Computed values

crystal & symmetry & case & method & result \\
\hline
Cs$_2$ScGaTe$_4$ & C2 & - & HSE06 hybrid DFT & calculated band gap 2.65 eV \\
Ba4Cd2BiAsSb2 & Pm & - & HSE06 hybrid DFT & volume 37.0 Å³/atom \\
LaCoAl5 & P4/mmm & at 6 GPa & r2SCAN meta-GGA & volume 17.4 Å³/atom \\
In3Al4P4Bi3 & R3m & - & GGA-PBEsol & energy of formation -0.12 eV/atom \\
Ag$_2$GaBO$_4$ & I-4 & - & HISS & calculated band gap 3.01 eV \\
Ca$_2$Zn$_3$S$_4$Se & I-4m2 & - & vdW-DF2 & hole mass (harmonic mean over directions) 1.659 m_e \\
Ga$_2$AlB$_2$N$_5$ & Imm2 & - & r2SCAN+rVV10 & lowest optical phonon at the zone centre (negative if imaginary) 157.7 cm⁻¹ \\
ZnCdSSe & Cm & at 1 GPa & Stillinger-Weber (force field) & volume 23.4 Å³/atom \\